{"compound": "Ta4C2N", "space_group": "R-3m", "system": "(10-14) slab", "method": "r2SCAN meta-GGA", "E_surf [J/m2]": 2.7}
{"compound": "CaRh2Si", "space_group": "Pnma", "system": "(1 0 1) slab", "method": "r2SCAN meta-GGA", "E_surf [J/m2]": 1.2}